Computed values

rutile TiO2 (space group P42/mnm), Mo on Ti's site, net spin 1 μB at charge +1 and 2 μB at charge 0; DFT-r2SCAN (remark: depends on the cell's size; from an extrapolated curve; such barriers missed their lab check, and real ones can be far lower); E_b,n (classical, CC diagram, q = +1 before capture): 0.03 eV; Marcus-theory energy barrier to electron capture, initial charge +1: 0.04 eV
wurtzite aluminium nitride, complex of a N monovacancy and Ga substituting for Al, net spin 0 μB at charge -1 and 1 μB at charge -2, in a metastable form at charge -1; HISS (remark: a lower electronic state was found; the carrier changes its orbital on the way; from an extrapolated curve; such barriers missed their lab check, and real ones can be far lower); E_b,n (classical, CC diagram, q = -1 before capture): 0.01 eV
4H-carborundum, complex of Mg substituting for Si and B substituting for C, on the quasi-cubic site of C and the quasi-cubic site of Si, net spin 2 μB at charge +1 and 1 μB at charge 0, in a metastable form at charge 0; DFT-r2SCAN (remark: one charge is never the lowest (negative U); from an extrapolated curve; such barriers missed their lab check, and real ones can be far lower); E_b,n (classical, CC diagram, q = +1 before capture): 0.08 eV
rutile stannic oxide (space group P42/mnm, tetragonal), O monovacancy, net spin 1 μB at charge +1 and 0 μB at charge 0; DFT-r2SCAN (remark: such barriers missed their lab check, and real ones can be far lower); E_b,n (classical, CC diagram, q = +1 before capture): 0.07 eV; classical hole-capture energy barrier from the crossing of the configuration-coordinate curves, initial charge 0: 0.12 eV
α-quartz SiO2 (space group P3221), B on Si's site next to a vacancy of O, net spin 1 μB at charge 0 and 0 μB at charge -1; HISS (remark: the pair isn't bound at some charges; one vibration describes it poorly; the carrier moves to other atoms on the way, and a lower barrier may exist; such barriers missed their lab check, and real ones can be far lower); classical hole-capture energy barrier from the crossing of the configuration-coordinate curves, initial charge -1: 2.12 eV; hole capture barrier from Marcus theory (initial charge state -1): 1.17 eV
monoclinic zirconium oxide, Ga substituting for Zr, net spin 3 μB at charge +2 and 2 μB at charge +1; DFT-HSE06 (remark: the same atoms are lower as another defect; the host also self-traps holes; such barriers missed their lab check, and real ones can be far lower); classical hole-capture energy barrier from the crossing of the configuration-coordinate curves, initial charge +1: 0.15 eV
carbon (C) (space group Fd-3m, cubic), substitutional Y, net spin 1 μB at charge +2 and 0 μB at charge +1; HISS (remark: may be a broken-symmetry spin state; the spin is unsure; from an extrapolated curve; such barriers missed their lab check, and real ones can be far lower); classical hole-capture energy barrier from the crossing of the configuration-coordinate curves, initial charge +1: 0.02 eV
monoclinic hafnium dioxide, complex of Si substituting for Hf and Nb substituting for Hf, net spin 0 μB at charge +1 and 1 μB at charge 0; DFT-r2SCAN (remark: the host also self-traps holes; such barriers missed their lab check, and real ones can be far lower); classical hole-capture energy barrier from the crossing of the configuration-coordinate curves, initial charge 0: 2.13 eV; hole capture barrier from Marcus theory (initial charge state 0): 2.09 eV
wurtzite gallium(III) nitride, complex of an interstitial F atom and Li substituting for Ga, net spin 0 μB at charge +1 and 1 μB at charge 0; DFT-HSE06 (remark: the same atoms are lower as another defect; the spin is unsure; may be a broken-symmetry spin state; the carrier changes its orbital on the way; from an extrapolated curve; such barriers missed their lab check, and real ones can be far lower); classical hole-capture energy barrier from the crossing of the configuration-coordinate curves, initial charge 0: 0.05 eV; hole capture barrier from Marcus theory (initial charge state 0): 0.04 eV
zinc-blende SiGe (space group F-43m), vacancy of Ge next to a vacancy of Ge, an ordered alloy, net spin 0 μB at charge 0 and 1 μB at charge -1; HISS (remark: the same atoms are lower as another defect; the spin is unsure; may be a broken-symmetry spin state; from an extrapolated curve; such barriers missed their lab check, and real ones can be far lower); classical hole-capture energy barrier from the crossing of the configuration-coordinate curves, initial charge -1: 0.26 eV
2H-tungsten(IV) selenide (space group P63/mmc, hexagonal), Re substituting for W, net spin 1 μB at charge 0 and 0 μB at charge -1; DFT-r2SCAN (remark: one charge would lose its carrier to a band; such barriers missed their lab check, and real ones can be far lower); E_b,n (classical, CC diagram, q = 0 before capture): 0.09 eV
zircon-type hafnium orthosilicate, Sb substituting for Hf, net spin 1 μB at charge 0 and 0 μB at charge -1; DD-r2SCAN (remark: one charge is never the lowest (negative U); such barriers missed their lab check, and real ones can be far lower); E_b,n (classical, CC diagram, q = 0 before capture): 1.99 eV; Marcus-theory energy barrier to electron capture, initial charge 0: 2.26 eV; classical hole-capture energy barrier from the crossing of the configuration-coordinate curves, initial charge -1: 2.01 eV; hole capture barrier from Marcus theory (initial charge state -1): 1.41 eV
ZB gallium(III) arsenide, complex of a Ga monovacancy and Be substituting for Ga, net spin 0 μB at charge 0 and 1 μB at charge -1, in a metastable form at charge -1; HISS (remark: the same atoms are lower as another defect; the spin is unsure; may be a broken-symmetry spin state; from an extrapolated curve; such barriers missed their lab check, and real ones can be far lower); classical hole-capture energy barrier from the crossing of the configuration-coordinate curves, initial charge -1: 0.08 eV
bixbyite In2O3 (space group Ia-3), N on O's site, net spin 2 μB at charge +3 and 1 μB at charge +2; DFT-r2SCAN (remark: from an extrapolated curve; such barriers missed their lab check, and real ones can be far lower); E_b,n (classical, CC diagram, q = +3 before capture): 0.00 eV; Marcus-theory energy barrier to electron capture, initial charge +3: 0.00 eV
antiferrodistortive strontium titanium oxide, Ti monovacancy, net spin 1 μB at charge -1 and 0 μB at charge -2, in a metastable form at charge -2; HISS (remark: one charge is never the lowest (negative U); depends on the cell's size; may include a distortion of the host itself; such barriers missed their lab check, and real ones can be far lower); E_b,n (classical, CC diagram, q = -1 before capture): 0.00 eV; Marcus-theory energy barrier to electron capture, initial charge -1: 0.01 eV; classical hole-capture energy barrier from the crossing of the configuration-coordinate curves, initial charge -2: 0.11 eV; hole capture barrier from Marcus theory (initial charge state -2): 0.08 eV
β-gallia (space group C2/m, monoclinic), complex of a Ga monovacancy and Ca substituting for Ga, on the Ga site with 4 O neighbours at a mean 1.84 Å and the Ga site with 6 O neighbours at a mean 2.00 Å, net spin 0 μB at charge -2 and 1 μB at charge -3, in a metastable form at charge -2; DD-r2SCAN (remark: one charge is never the lowest (negative U); may be a broken-symmetry spin state; the pair isn't bound at some charges; an unsure charge correction; the carrier's state changes on the way, so the curve is extrapolated; from an extrapolated curve; such barriers missed their lab check, and real ones can be far lower); E_b,n (classical, CC diagram, q = -2 before capture): 0.44 eV